First-principles data

At the vdW-DF-C09 level, the (110) surface of WPtNi in I4mm (9.6 Å film) shows a vacuum work function of 4.68 eV.
At the WC level, a Ti5MoC6(010) slab in No. 12 (4.6 Å film) shows a vacuum work function of 3.59 eV.
At the r2SCAN meta-GGA level, a LaAu4AgGa2(11-20) slab in No. 166 (4.4 Å film) shows a vacuum work function of 4.02 eV.
According to PBEsol+D3(BJ), the (100) surface of Ca2CuF8 in C2/m (13.3 Å film) has a vacuum work function of 6.66 eV.
At the PBEsol+SOC level, a FeRh2Sn(100) slab in No. 139 (4.1 Å film) shows a vacuum work function of 4.66 eV.
According to DFT (PBEsol), an YbPb(110) slab in No. 123 (7.5 Å film) has a vacuum work function of 3.56 eV.
According to HSE06 hybrid DFT, a Ti4NbGe3(101) slab in No. 140 (11.3 Å film) has a vacuum work function of 3.79 eV.
At the vdW-DF3-opt2 level, an ordered ZnGa1.5Al1.5(010) slab in No. 71 (9.9 Å film) shows a vacuum work function of 4.57 eV.
According to r2SCAN meta-GGA, a ZrPtIn(110) slab in No. 216 (4.5 Å film) has a vacuum work function of 4.33 eV.
According to r²SCAN+rVV10, the (100) surface of YNiCuSi2 in I-4m2 (9.8 Å film) has a vacuum work function of 4.37 eV.
At the r2SCAN meta-GGA level, an ordered InP0.5As0.5(110) slab in No. 123 (13.9 Å film) shows a vacuum work function of 4.74 eV.
According to HSE06 hybrid DFT, the (010) surface of Ti2W in P21/m (11.2 Å film) has a vacuum work function of 4.39 eV.